Computed values

## alpha-Al2O3, pair made of aluminum-site calcium and aluminum-site hafnium, charge +2, spin 1, about C1 symmetry, nucleus: Al with 6 O at 1.79 to 2.16 Å, 5.86 Å from the atom with the most spin
DD-PBE0 on HSE06 geometries results
remark: the isotropic part lacks core polarization
a_iso(²⁷Al): -13.4 MHz
²⁷Al anisotropic hyperfine constant b (A∥ = a + 2b): 0.33 MHz